m-HfO2, Nb_Hf center, charge 0, spin 1/2, about C1 symmetry, nucleus: Hf with 7 O at 2.05 to 2.25 Å, 3.45 Å from the atom with the most spin; HSE06 hybrid DFT (remark: hardly checked against measurements for such a metal; the isotropic part lacks core polarization); principal ¹⁷⁷Hf hyperfine value (smallest in size): 5.17 MHz; principal ¹⁷⁷Hf hyperfine value (middle in size): 5.49 MHz; principal ¹⁷⁷Hf hyperfine value (largest in size): 5.75 MHz
ordered Hf0.5Zr0.5O2 (No. 7), (F_O + Mg_Hf) complex, polar orthorhombic phase, Hf and Zr in alternate (001) planes, charge 0, spin 1/2, on the O site with 1 Hf and 2 Zr at a mean 2.11 Å, about C1 symmetry, nucleus: Hf with 7 O at 2.02 to 2.26 Å, 2.26 Å from the atom with the most spin; HSE06 hybrid DFT (remark: this charge is never the stable one; the isotropic part lacks core polarization); principal ¹⁷⁷Hf hyperfine value (smallest in size): -13.8 MHz; principal ¹⁷⁷Hf hyperfine value (middle in size): -14.8 MHz; principal ¹⁷⁷Hf hyperfine value (largest in size): -16.1 MHz